{"compound": "gaseous GeH3(OiPr)⁻", "system": "doublet, anion of: isopropoxygermane", "method": "ωB97X-D3(BJ)", "remark": "the ion is at best metastable", "length of the shortest bond between central Ge and ligand H [Å]": 1.567, "longest Ge–H distance from the central atom to a ligand [Å]": 1.672, "d(Ge–O) [Å]": 2.014, "minimum bond angle θ(H–Ge–H) [deg]": 97, "maximum H-Ge-H angle [deg]": 106, "narrowest H–Ge–O angle [deg]": 91}
{"compound": "gaseous GeH2(NHMe2)⁻", "system": "doublet, in loosely held pieces, anion of: (dimethylamine)dihydridogermanium", "method": "ωB97X-D3(BJ)", "closest Ge-H distance [Å]": 1.620, "d(Ge–N) [Å]": 3.872}
{"compound": "gaseous GeH3(NH2)", "system": "name: aminogermane", "method": "ωB97X-D3(BJ)", "length of the shortest bond between central Ge and ligand H [Å]": 1.533, "longest Ge–H distance from the central atom to a ligand [Å]": 1.544, "d(Ge–N) [Å]": 1.843, "minimum bond angle θ(H–Ge–H) [deg]": 109, "maximum H-Ge-H angle [deg]": 111, "narrowest H–Ge–N angle [deg]": 107}
{"compound": "gaseous GeH3F⁺", "system": "doublet, rearranged, cation of: fluorogermane", "method": "ωB97X-D3(BJ)", "closest Ge-H distance [Å]": 1.538, "d(Ge–F) [Å]": 2.105}
{"compound": "gaseous GeH3(OH)⁻", "system": "doublet, anion of: hydroxygermane", "method": "ωB97X-D3(BJ)", "remark": "the ion is at best metastable", "length of the shortest bond between central Ge and ligand H [Å]": 1.573, "longest Ge–H distance from the central atom to a ligand [Å]": 1.655, "d(Ge–O) [Å]": 1.958, "minimum bond angle θ(H–Ge–H) [deg]": 97, "maximum H-Ge-H angle [deg]": 104, "narrowest H–Ge–O angle [deg]": 94}
{"compound": "gaseous GeH3(NHtBu)", "method": "PBE0-D3(BJ)", "smallest Ge-H interatomic distance, central atom to ligand [Å]": 1.527, "longest center-to-ligand Ge-H distance [Å]": 1.539, "R(Ge-N), central atom-ligand [Å]": 1.835, "intrinsic atomic orbital charge on the central Ge [e]": 0.61, "q_Bader(Ge), central atom [e]": 1.60}
{"compound": "gaseous GeH3(NHMe)", "system": "name: (methylamino)germane", "method": "ωB97X-D3(BJ)", "length of the shortest bond between central Ge and ligand H [Å]": 1.534, "longest Ge–H distance from the central atom to a ligand [Å]": 1.546, "d(Ge–N) [Å]": 1.838, "minimum bond angle θ(H–Ge–H) [deg]": 108, "maximum H-Ge-H angle [deg]": 111, "narrowest H–Ge–N angle [deg]": 107}
{"compound": "gaseous GeH3(CF3)⁻", "system": "doublet, anion of: (trifluoromethyl)germane", "method": "ωB97X-D3(BJ)", "remark": "the ion is at best metastable", "length of the shortest bond between central Ge and ligand H [Å]": 1.568, "longest Ge–H distance from the central atom to a ligand [Å]": 1.676, "d(Ge–C) [Å]": 2.227, "narrowest C–Ge–H angle [deg]": 91, "largest angle subtended at Ge by C and H [deg]": 165, "minimum bond angle θ(H–Ge–H) [deg]": 98}
{"compound": "gaseous GeH3(NMe2)", "method": "PBE0-D3(BJ)", "smallest Ge-H interatomic distance, central atom to ligand [Å]": 1.527, "longest center-to-ligand Ge-H distance [Å]": 1.542, "R(Ge-N), central atom-ligand [Å]": 1.836, "intrinsic atomic orbital charge on the central Ge [e]": 0.62, "q_Bader(Ge), central atom [e]": 1.59}
{"compound": "gaseous GeH3(OSiMe3)⁻", "system": "doublet, anion of: (trimethylsiloxy)germane", "method": "ωB97X-D3(BJ)", "remark": "the ion is at best metastable", "length of the shortest bond between central Ge and ligand H [Å]": 1.564, "longest Ge–H distance from the central atom to a ligand [Å]": 1.665, "d(Ge–O) [Å]": 2.052, "minimum bond angle θ(H–Ge–H) [deg]": 98, "maximum H-Ge-H angle [deg]": 105, "narrowest H–Ge–O angle [deg]": 92}